DFT results

r2SCAN ΔSCF run on amorphous indium gallium zinc oxide with an atomic ratio of In:Ga:Zn = 4:1:1, In atom (neighbours O at 2.10, 2.11, 2.13 and 2.31 Å; H at 1.82 and 2.29 Å; nearest metal In at 3.17 Å; 1.82 Å from the defect) at an O vacancy holding two H (charge 0; as two H on metals; the missing O was bonded to 3 In and 1 Zn; nearest metals In at 2.1 Å, In at 2.1 Å, In at 2.1 Å, In at 3.3 Å and In at 3.8 Å) (remark: not checked against measurements; a learned potential made the glass; includes a lasting rearrangement of the glass) finished: In 3d core-level binding energy shift relative to the In average in the defect-free film = -0.03 eV
r2SCAN ΔSCF run on InGaZnO4 in P2/m, monoclinic, Li-vacancy pair (Li_Zn–V_O), Ga and Zn ordered in rows, charge -1, on the O site with 1 Zn at 1.98 Å and 3 In at 2.15 to 2.17 Å, atom: In with 5 O at 2.22 to 2.27 Å, 2.0 Å from the defect (remark: such values missed their lab check, which had only other elements) finished: In 3d core-level shift relative to the same site in the perfect crystal = -0.57 eV, In 3d core-level binding energy shift relative to the average over In sites in the perfect crystal = -0.55 eV, initial-state In 3d binding-energy shift with respect to the corresponding site in the pristine crystal = 0.01 eV, final-state term of the In 3d CLS (referenced to the equivalent site in the defect-free bulk) = -0.58 eV
HSE06 ΔSCF on r2SCAN geometries run on amorphous indium gallium zinc oxide with an atomic ratio of In:Ga:Zn = 2:1:1, In atom (with a share of the trapped electrons; neighbours O at 2.08, 2.23, 2.24 and 2.28 Å; nearest metal In at 2.78 Å; 2.01 Å from the defect) at an O vacancy holding one H (charge -1; as H on metal; the missing O was bonded to 3 In and 1 Zn; nearest metals In at 2.0 Å, In at 2.1 Å, Zn at 2.3 Å, In at 2.5 Å and Zn at 3.3 Å) (remark: not checked against measurements; a learned potential made the glass; it may ionize in a larger cell; metals trap two of the electrons, and in HSE06 such forms are almost never as stable as charge +1; includes a lasting rearrangement of the glass; without the cell's charged background, about 0.2 eV higher per unit of positive charge) finished: In 3d core-level binding energy shift relative to the In average in the defect-free film = -0.43 eV
LAK ΔSCF on r2SCAN geometries run on amorphous indium gallium zinc oxide with an atomic ratio of In:Ga:Zn = 3:1:2, In atom (with a share of the trapped electrons; neighbours O at 2.10, 2.19, 2.20 and 2.37 Å; nearest metal In at 2.96 Å; 2.75 Å from the defect) at interstitial H (charge -1; as a hydroxyl; nearest metals In at 2.7 Å, In at 2.8 Å, In at 2.8 Å, Ga at 2.9 Å and Zn at 3.3 Å) (remark: not checked against measurements; a learned potential made the glass; it may ionize in a larger cell; metals trap two of the electrons, and in HSE06 such forms are almost never as stable as charge +1; without the cell's charged background, about 0.2 eV higher per unit of positive charge) finished: In 3d core-level binding energy shift relative to the In average in the defect-free film = -0.57 eV
r2SCAN ΔSCF run on bixbyite In2O3 in Ia-3, Ga on In's site next to a vacancy of In, charge -3, on the In site with 6 O at 2.18 Å and the In site with 6 O at 2.13 to 2.23 Å, atom: In with 6 O at 2.08 to 2.31 Å, 3.3 Å from the defect (remark: such values missed their lab check, which had only other elements) finished: In 3d core-level shift relative to the same site in the perfect crystal = -1.24 eV, In 3d core-level binding energy shift relative to the average over In sites in the perfect crystal = -1.23 eV, initial-state In 3d binding-energy shift with respect to the corresponding site in the pristine crystal = -1.25 eV, final-state term of the In 3d CLS (referenced to the equivalent site in the defect-free bulk) = 0.01 eV
r2SCAN ΔSCF run on amorphous In-Ga-Zn oxide (In:Ga:Zn = 3:1:1), In atom (with a share of the trapped electrons; neighbours O at 2.10, 2.13, 2.14 and 2.22 Å; nearest metal In at 3.05 Å; 1.91 Å from the defect) at an O vacancy (charge 0; the missing O was bonded to 3 In; nearest metals In at 1.9 Å, In at 1.9 Å, In at 2.0 Å, Ga at 3.5 Å and In at 3.8 Å) (remark: not checked against measurements; a learned potential made the glass) finished: In 3d core-level binding energy shift relative to the In average in the defect-free film = 0.07 eV
r2SCAN ΔSCF run on amorphous indium gallium zinc oxide with an atomic ratio of In:Ga:Zn = 5:1:3, In atom (neighbours O at 2.09, 2.10, 2.13 and 2.25 Å; H at 1.87 Å; nearest metal Ga at 2.99 Å; 1.87 Å from the defect) at an O vacancy holding two H (charge +2; as one H on metal and a hydroxyl; the missing O was bonded to 3 In and 1 Zn; nearest metals In at 2.1 Å, In at 2.1 Å, In at 2.6 Å, Zn at 2.7 Å and In at 3.6 Å) (remark: not checked against measurements; a learned potential made the glass; includes a lasting rearrangement of the glass; without the cell's charged background, about 0.2 eV higher per unit of positive charge) finished: In 3d core-level binding energy shift relative to the In average in the defect-free film = 0.33 eV
LAK ΔSCF on r2SCAN geometries run on amorphous indium gallium zinc oxide with an atomic ratio of In:Ga:Zn = 2:2:1, In atom (neighbours O at 2.13, 2.21, 2.23, 2.26 and 2.31 Å; H at 1.82 Å; nearest metal In at 3.06 Å; 1.82 Å from the defect) at interstitial H (charge -1; as H on metal; nearest metals In at 1.8 Å, In at 2.1 Å, Ga at 3.3 Å, Zn at 3.4 Å and In at 3.6 Å) (remark: not checked against measurements; a learned potential made the glass; usually not the lowest form at this charge; without the cell's charged background, about 0.2 eV higher per unit of positive charge) finished: In 3d core-level binding energy shift relative to the In average in the defect-free film = -0.23 eV
r2SCAN ΔSCF run on amorphous indium gallium oxide with an atomic In:Ga ratio of 1:1, In atom (with a share of the trapped electrons; neighbours O at 2.07, 2.17, 2.26 and 2.37 Å; nearest metal Ga at 2.65 Å; 1.45 Å from the defect) at an O vacancy (charge 0; the missing O was bonded to 1 In and 3 Ga; nearest metals In at 1.5 Å, Ga at 1.6 Å, Ga at 2.7 Å, Ga at 2.7 Å and Ga at 3.1 Å) (remark: not checked against measurements; a learned potential made the glass; includes a lasting rearrangement of the glass) finished: In 3d core-level binding energy shift relative to the In average in the defect-free film = -0.42 eV
HSE06 ΔSCF on r2SCAN geometries run on amorphous indium gallium zinc oxide with an atomic ratio of In:Ga:Zn = 1:3:2, In atom (with a share of the trapped electrons; neighbours O at 2.08, 2.19 and 2.37 Å; nearest metal Ga at 2.71 Å; 2.96 Å from the defect) at an O vacancy holding one H (charge -1; as H on metal; the missing O was bonded to 1 In and 2 Ga; nearest metals Ga at 1.8 Å, Ga at 2.0 Å, Ga at 2.8 Å, In at 3.0 Å and Zn at 3.3 Å) (remark: not checked against measurements; a learned potential made the glass; metals trap two of the electrons, and in HSE06 such forms are almost never as stable as charge +1; includes a lasting rearrangement of the glass; without the cell's charged background, about 0.2 eV higher per unit of positive charge) finished: In 3d core-level binding energy shift relative to the In average in the defect-free film = -0.32 eV